The etch step (*O)3SnF + HF(g) → (*O)2SnF2···*OH (HF adding across the Sn-O back bond; Sn in place of the reacting Si atom) on OH-terminated SiO2(101) (α-cristobalite, single silanols, 4.9 OH nm⁻²) (1.63 nm² supercell) was studied in HSE06-D3(BJ)//r2SCAN+rVV10 with a ωB97M-V cluster correction (remark: r2SCAN+rVV10 missed its lab check on barriers; a lower adsorbed state, with the proton already passed, may exist), where its activation energy from the adsorbed state equals 0.29 eV. The reaction BH2* → BH* + H* (decomposition of an adsorbed fragment; the group's H moves to a surface Si atom that is three or more bonds from its site, and its B atom bonds to a surface Si atom that is two bonds from its site) at the two atoms of one dimer (Si-BH2 and Si-H) on otherwise clean Si(001)-2×1 with an in-plane strain of +1.5% (surface cell area 2.44 nm²) was studied in rev-vdW-DF2//r2SCAN+rVV10 (remark: r2SCAN+rVV10 missed its lab check on barriers; a bare dimer is flat rather than buckled in some state; a spin crossing wasn't calculated; on this stretched face a flat dimer may be lower; other bonds change too; the surface rearranged as it relaxed), where its barrier height equals 1.92 eV and its reverse barrier equals 2.32 eV.